DFT results

With PET-MAD-S 1.6 (machine-learned potential), we obtain for the Bi_{Ge} defect (next to 4 Si) in SiGe in P-4m2, tetragonal (1-in-32 replacement) a substitution energy E_sub of 1.4 eV.
Calculations on the Na_{Sn} defect in Sn6SiO8 in I-4m2, tetragonal (1-in-12 replacement) with TASK (remark: doubtful: the moment doesn't fit the electron count, so bands are partly filled on this k-mesh) yield a net μ_spin per cell of 0.778 μ_B and a maximum local spin moment of 0.061 μ_B.
With HSE06, we obtain for the Ge_{Bi} defect (site 2 of 2) in Sr2Bi2O5 (strontium bismuth oxide) in P21/m, monoclinic (1-in-8 replacement) a substitution energy E_sub of -0.6 eV.
With r2SCAN, we obtain for InGa5P6 in P2 a length of lattice vector a of 5.524 Å, a lattice parameter b of 5.527 Å and a lattice parameter c of 8.731 Å.
With HSE06, we obtain for the (010) surface of Y2Fe2CSn2 in C2/m (4.1 Å film) (remark: doubtful: it includes the strain energy of another functional's geometry) a surface energy per unit area of 1.5 J m⁻².
With PBEsol, we obtain for MgNi6AsP3 in Amm2 a density of states within about 0.4 eV of the Fermi energy of 0.529 states/eV per atom and a mixing energy relative to MgNi6As4 and MgNi6P4 in the P-6m2 structure of -3.937 meV atom⁻¹.
Calculations on the Zn_{In} defect in intermetallic InGaSn2 in P4/mmm, tetragonal (1-in-8 replacement) with r2SCAN (remark: doubtful: the cells may differ in a second way, such as a distortion that only some of them made, so their differences needn't come from the stated change) yield an average bond length at the dopant site (14 nearest neighbors) of 3.423 Å and a ΔV/V (per-atom volumes) of -1.064 %.
Calculations on the (001) surface plane of BaScAuTe3 (barium scandium gold telluride) in P21/m, monoclinic (d_slab = 9.6 Å) with r2SCAN+SOC (remark: doubtful: it includes the strain energy of another functional's geometry) yield a surface energy per unit area of 0.3 J m⁻².
With BEEF-vdW, we obtain for a (100)-oriented slab of intermetallic ScRhPtIn (film thickness ~11 Å) a density of states within about 0.2 eV of the Fermi energy of 0.431 states/eV per atom.
Calculations on the (101) surface plane of Rh3Si (rhodium silicide) in I4/mcm, tetragonal (d_slab = 10.8 Å) with rev-vdW-DF2 yield a density of states within about 0.2 eV of the Fermi energy of 0.962 states/eV per atom.
Calculations on a neutral Ta vacancy (site 1 of 3) in Ta3MoSi2C6 in P3m1 (48-atom cell, from the pure elements) with r2SCAN yield a formation enthalpy of 4.2 eV.
With mBEEF, we obtain for Sc3NiIn2 in P4/mmm a total magnetic moment per atom of 0.1 μB/atom.
Calculations on the neutral Ag_{Al} defect (site 1 of 3) in intermetallic AgAl6 in R-3m, rhombohedral (simulation box of 28 atoms) with MS0 yield a density of states within about 0.4 eV of the Fermi energy of 0.338 states/eV per atom.
With HSEsol, we obtain for the Au_{Al} defect (site 1 of 3) in orthorhombic MnAl6 (1-in-24 replacement) a density of states within about 0.4 eV of the Fermi energy of 0.247 states/eV per atom.
With HSE06, we obtain for an intermetallic Mg2Rh(010) slab in Cmcm, orthorhombic (d_slab = 13.6 Å) (remark: doubtful: it includes the strain energy of another functional's geometry) a surface energy per unit area of 1.2 J m⁻².
With AM05, we obtain for the Ir_{Co} defect in intermetallic TaCoCuAl in F-43m, cubic (1-in-8 replacement) a calculated energy of the lowest unoccupied state relative to the highest occupied state of 0.000 eV.
With vdW-DF3-opt1, we obtain for the (11-20) surface plane of ZnHfN2 (zinc hafnium nitride) in R-3m, rhombohedral (d_slab = 9.9 Å) (remark: doubtful: it includes the strain energy of another functional's geometry) a surface energy per unit area of 1.5 J m⁻².
With HSE06, we obtain for the Ag_{Zn} defect (site 1 of 3) in intermetallic Ca2Zn3Al in Cm, monoclinic (x_Ag = 16.7%) a density of states within about 0.4 eV of the Fermi energy of 0.392 states/eV per atom.
With HISS+SOC, we obtain for a Rb2MgCl2I2(100) slab in I4/mmm, tetragonal (d_slab = 5.1 Å) an electron affinity of 1.7 eV.
With BLYP, we obtain for an intermetallic Hf2RuRh(110) slab in P4/mmm, tetragonal (d_slab = 4.5 Å) a surface energy per unit area of 1.4 J m⁻².
Calculations on TiCu3O4 (titanium copper oxide) in Cm, monoclinic with PBEsol yield a density of states within about 0.4 eV of the Fermi energy of 0.497 states/eV per atom.
Calculations on Nb6TaMo4Ti in Immm with r2SCAN yield a mean atomic volume of 17 Å³ per atom.
Calculations on the (010) surface of Zn2Ga3Al3 in Immm (9.9 Å film) with PBEsol yield a calculated VBM–CBM gap of 0.0 eV.
With HISS, we obtain for an intermetallic YNi4Ga2Al(10-10) slab in R-3m, rhombohedral (d_slab = 4.6 Å) a work function Φ of 4.1 eV.
With SOGGA11, we obtain for the Na_{Mg} defect (site 1 of 2) in CsMgH3 (cesium magnesium hydride) in R-3m, rhombohedral (x_Na = 16.7%) a net μ_spin per cell of 0.992 μ_B and a maximum local spin moment of 0.027 μ_B.
Calculations on a nanosheet of NbTeSeI2 in C2/m, monoclinic (2 layers thick) with LDA yield an electron affinity of 4.0 eV.
Calculations on SrGa5 in P6/mmm with r2SCAN+SOC (remark: doubtful: it includes the strain energy of another functional's geometry) yield a formation energy per atom of -0.3 eV atom⁻¹.
Calculations on the (010) surface of Sr2Ag2In in C2/c (9.1 Å film) with PBEsol yield a work function Φ of 3.0 eV.
Calculations on a nanosheet of Mg2Al2S2Se3 in P-3m1, trigonal (2 layers thick) with HISS yield an electron affinity of 2.8 eV.
Calculations on Si substituting for Se (site 2 of 3) in ZrSe3 in P21/m (1 in 24) with r2SCAN+rVV10 yield a substitution energy E_sub of 1.9 eV.
Calculations on an intermetallic Sc5IrZn4(101) slab in P4/mmm, tetragonal (d_slab = 12.8 Å) with r2SCAN+rVV10 yield a surface energy per unit area of 1.9 J m⁻².
Calculations on Ca2Pt3NiSi4 (calcium platinum nickel silicide) in P-4m2, tetragonal with r2SCAN yield a length of lattice vector a of 4.131 Å and a lattice parameter c of 9.894 Å.